- Ba2SrTi3O9 (Cmmm, #65), (001)-plane biaxial strain: +2%: vdW-DF-C09 calculated minimum direct band gap 1.881 eV
- PbB2CGe (Ima2, #46): MACE-MPA-0 (machine-learned potential) mean atomic volume 16 Å³ per atom
- HfVO4 (Cmmm, #65): GGA-PBEsol unit cell dimension a 6.527 Å, lattice constant b 6.590 Å, c-axis lattice parameter 3.080 Å, crystal density 7.356 g/cc, mean NN distance 1.951 Å
- galena (PbS) (Fm-3m): GGA-PBE unit cell dimension a 6.009 Å, crystal density 7.326 g/cc, mean NN distance 3.004 Å, minimum first-shell coordination distance d_min of S 3.004 Å, longest S–neighbour distance in the first coordination sphere 3.004 Å; vs experiment: a = 5.93 Å (single crystal, 300 K), density 7.6 g/cm³ (rock salt, 300 K)